Simulation summary

Task: estimate the r2SCAN with hybrid band edges result for an a-SrO/GaN stack (remark: a learned potential made the glass).
Answer: hole injection barrier 0.114 eV

Task: estimate the r2SCAN+rVV10 result for Bi$_2$MoO$_6$(100)/AlAs(110).
Answer: interface separation energy 1.36 J m⁻², minimum distance across the interface d$_{min}$ 1.79 Å and interface dipole -0.584 eV

Q: What does r2SCAN+rVV10 give for Fm-3m MgO(100) on top of R-3 BaSnF6(11-20)?
A: The interface separation energy is 0.339 J m⁻², the minimum distance across the interface d$_{min}$ is 2.17 Å and the interface dipole is 0.131 eV.

Q: What does r2SCAN give for ZrNiGa (space group P-62m)?
A: The theoretical VBM–CBM gap is 0.00 eV.

Q: What does HSE06 + spin-orbit coupling give for the AlGaN (Al fraction 0.375)/AlGaN (Al fraction 0.0625) heterojunction, coherently strained to (0001)-oriented ZnO (remark: this method failed a lab check: barrier for holes)?
A: The band offset VBM(Al$_{0.375}$Ga$_{0.625}$N) − VBM(Al$_{0.0625}$Ga$_{0.9375}$N) is -0.139 eV.

Q: What does r2SCAN+rVV10 with HSE06 band edges give for rhombohedral Ga$_2$O$_3$(0001) grown on RuP$_2$(010)?
A: The band offset VBM(Ga$_2$O$_3$) − VBM(RuP$_2$) is -3.46 eV and the band offset CBM(Ga$_2$O$_3$) − CBM(RuP$_2$) is 0.124 eV.

Task: estimate the r2SCAN+rVV10 result for ZrB$_2$(0001)/BaCu$_2$O$_2$(112).
Answer: minimum distance across the interface d$_{min}$ 2.07 Å and interface dipole 1.08 eV

Q: What does r2SCAN+rVV10 give for As$_2$Se$_3$(010)/InP(100), lattice match 2?
A: The interface separation energy is 0.437 J m⁻², the minimum distance across the interface d$_{min}$ is 2.87 Å and the interface dipole is -0.251 eV.

Q: What does r2SCAN+rVV10 with HSE06 band edges give for RbCaF$_3$(100) grown on SrTiO$_3$(100)?
A: The band offset VBM(RbCaF$_3$) − VBM(SrTiO$_3$) is -2.72 eV and the band offset CBM(RbCaF$_3$) − CBM(SrTiO$_3$) is 2.67 eV.

Q: What does r2SCAN+rVV10 with HSE06 band edges give for B$_6$P(10-11) grown on HfS$_3$(001), lattice match 2?
A: The band offset VBM(B$_6$P) − VBM(HfS$_3$) is -0.372 eV and the band offset CBM(B$_6$P) − CBM(HfS$_3$) is 0.893 eV.

Task: estimate the r2SCAN+rVV10 with HSE06 band edges result for RuP$_2$(101) grown on Mg$_3$P$_2$(100).
Answer: band offset VBM(RuP$_2$) − VBM(Mg$_3$P$_2$) 0.669 eV and band offset CBM(RuP$_2$) − CBM(Mg$_3$P$_2$) -0.516 eV

Q: What does r2SCAN+rVV10 with HSE06 band edges give for I4/mmm Hf3Te2(001) on C2/m AlNbO4(001) (remark: this method failed a lab check: a barrier's change between two metals on one substrate)?
A: The barrier height Φ$_{Bn}$ is 0.901 eV and the barrier height Φ$_{Bp}$ is 4.21 eV.

Q: What does r2SCAN give for Pa$_3$Al (space group Pm-3m)?
A: The weight gain in the first step of aluminum uptake is 18.7 %.

Task: estimate the r2SCAN+rVV10 result for WN(10-10)/AgIn$_5$Se$_8$(001).
Answer: minimum distance across the interface d$_{min}$ 2.37 Å and interface dipole -0.00506 eV

Q: What does r2SCAN+rVV10 give for the WSTe/WSSe vdW heterojunction?
A: The E$_{bind}$ is 18.3 meV Å⁻², the interlayer separation is 3.80 Å and the interface dipole is -0.0560 eV.

Task: estimate the HSE06 with r2SCAN's spin-orbit shift result for the WSTe/ZrS$_2$ vdW heterojunction (remark: unreliable, as it has next to no gap).
Answer: theoretical energy gap of ZrS$_2$ 1.98 eV and theoretical energy gap of WSTe 1.65 eV